Computed values

Crystal	Symmetry	System	Theory	Remark	Result
HI adsorbed on Mo(110) precovered with 1.1 PhMe per nm²	-	surface cell area 1.75 nm²	RPBE//rev-vdW-DF2	the same calculation in rev-vdW-DF2 missed its lab check on clean surfaces	adsorbate binding energy (negative = attractive) -0.21 eV
bilayer of α-In2Se3-type Ga2Te3 (fourfold side down) in AbBcA AcCbA stacking	-	stacking order: bottom → top, anions: uppercase	optB86b-vdW	not checked against measurements; rough, as the gap is nearly or fully closed; a layer's own planes slip at some shifts, so it may keep its form only by symmetry	electrostatic potential of the top vacuum region relative to the bottom one -854.2 mV
amorphous oxide with a metal composition of In:Ga:Zn = 1:3:6	-	O atom (neighbours Zn at 1.87 Å (which has 4 O), Zn at 1.90 Å (4 O), Zn at 1.93 Å (4 O); 2.41 Å from the defect) at an O vacancy holding one H (charge +1; as H on metal; the missing O was bonded to 1 Ga and 3 Zn; nearest metals Zn at 1.7 Å, Zn at 2.1 Å, Ga at 2.7 Å, Zn at 2.7 Å and Ga at 3.5 Å)	HSE06 ΔSCF on r2SCAN geometries	not checked against measurements; a learned potential made the glass; without the cell's charged background, about 0.2 eV higher per unit of positive charge	ΔEB(O 1s) with respect to the pristine-film O average -0.25 eV
gaseous ZnH(CF3)	-	name: hydrido(trifluoromethyl)zinc	binary-encounter-Bethe (BEB) theory on G0W0 levels//ωB97X-D3(BJ)	not checked against measurements	total cross section for ionization by electron impact at 100 eV 8.41 Å²; total cross section for ionization by electron impact at 200 eV 7.85 Å²; total cross section for ionization by electron impact at 500 eV 5.40 Å²; total cross section for ionization by electron impact at 1000 eV 3.54 Å²
amorphous oxide with a metal composition of In:Ga:Zn = 2:3:1	-	In atom (bonded to 5 O; 3.14 Å from the defect) at an O vacancy holding two H (charge 0; as two H on metals; the missing O was bonded to 2 In and 1 Ga; nearest metals Ga at 1.8 Å, In at 2.1 Å, In at 2.5 Å, Ga at 3.0 Å and Zn at 3.0 Å)	r²SCAN	such values missed their lab check, which had only other elements; a learned potential made the glass	indium-115 quadrupolar coupling C_Q -224 MHz; asymmetry ηQ of the quadrupole coupling tensor 0.81
titanium disilicide (TiSi2)	Cmcm, No. 63	Os_{Ti} center	RPBE on r2SCAN geometries	not checked against measurements	dissolution energy of Os with elemental bulk Os and Ti as reference states 2.60 eV
ScAl7N8	Cm, No. 8	Au_{Sc} center, atomically ordered alloy	DD-RSH-CAM	a further charge may be stable	q_min (lowest stable charge state) -2 e
SiH4 adsorbed on Si-terminated CoSi2(111) precovered with 1.8 PF3 per nm²	-	1.12 nm² cell	r2SCAN+rVV10//rev-vdW-DF2	the same calculation in rev-vdW-DF2 missed its lab check on clean surfaces	adsorbate binding energy (negative = attractive) -0.24 eV; ΔΔE_ads vs. clean surface (positive = weaker binding) -0.03 eV
short-circuited IrAl(001)/Zn0.67Mg0.33O(0001)/IrAl(001) capacitor with a wurtzite film and Al-terminated electrodes	-	8 cation monolayers, ordered supercell with zigzag chains of the less abundant cation, CsCl-type IrAl strained to match the film in-plane, single-domain	r2SCAN+rVV10	not checked against measurements	lowest eigenvalue of the in-plane strain tensor of the electrode matched to the film (tension positive) -6.2 %; maximum principal strain of the electrode matched to the film (tensile positive) -2.5 %
gaseous InF3(NHMe2)	-	name: (dimethylamine)trifluoroindium	G0W0@ωB97X-D3(BJ)//ωB97X-D3(BJ)	-	EB of occupied level 1 (numbered from the HOMO, degenerate levels grouped) 12.1 eV
layered hexagonal phase of GaN with a lutetium cation fraction of 33.3%, constrained to stay flat	-	epitaxially strained to the (0001) plane of the wurtzite phase at 0% biaxial strain, single Ga32Lu16N48 SQS	r2SCAN+rVV10	-	Bader charge of Ga (average) 1.65 e; Bader charge of Lu (average) 1.94 e; Bader charge of N (average) -1.75 e
(100) germanium substrate, originally bare with buckled dimers in a p(2×2) pattern, that has taken up 3.1 × 10¹⁴ HF/cm²	-	recoil ejection of F from the surface, momentum imparted along the outward normal to the topmost atom, F, held to the surface by 1 F-Ge bond, 1.28 nm² surface cell at 0 K	r2SCAN+rVV10 on r2SCAN geometries	the same calculation in r2SCAN missed its lab check on differences between elements' cohesive energies	ΔE for removal of neutral F to infinity (all atoms frozen) 4.86 eV
tetragonal strontium titanium trioxide	I4/mcm, No. 140	Os_{Ti} center, charge +1, spin 3/2, about C1 symmetry, nucleus: Os with 6 O at 1.93 to 1.96 Å, part of the defect and with the most spin	r2SCAN on HSE06 geometries	some of the distortion may be the host's own	Voronoi spin population of the atom 1.802 electrons
a-In-Ga-O (cation ratio In:Ga = 1:1)	-	In atom (bonded to 5 O and 1 H; to 6 O without the defect; 2.02 Å from the defect) at an O vacancy with one H 3.2 Å away (charge -1; as H on metal; the missing O was bonded to 3 In and 1 Ga; the metals nearest to the vacant site are Ga at 1.7 Å, In at 1.8 Å, In at 2.5 Å, Ga at 3.6 Å and Ga at 3.7 Å)	r²SCAN	such values missed their lab check, which had only other elements; a learned potential made the glass; metals trap two of the electrons, and in HSE06 such forms are almost never as stable as charge +1	indium-115 quadrupolar coupling C_Q -256 MHz; asymmetry ηQ of the quadrupole coupling tensor 0.88
platinum (Pt)	Fm-3m, No. 225	S substituting for Pt at an intrinsic stacking fault (ISF) on (111)	r²SCAN	not checked against measurements; a lower structure may be missing	segregation energy at the site closest to the fault plane (negative = bound) -0.290 eV
amorphous phase of ZnSnO3	-	reaction Sn-O + H2 → Sn-H + H-O of one molecule with one Sn-O bond, at one 1.96 Å bond picked for a low product, with the attacked Sn bonded to 5 O, and the leaving O to 1 Sn and 2 Zn at angles of 110° and 112° to the bond, with the molecule beside it, before it reacts	r2SCAN+rVV10	a learned potential made the glass	separation between the Sn under attack and the departing O 1.97 Å; r(Sn_attacked–H_mol) for the molecule's attacking atom 2.94 Å; distance d(H–H) between the molecule's attacking atom and the atom being transferred 0.74 Å; distance of the transferred hydrogen atom from the leaving oxygen atom 2.49 Å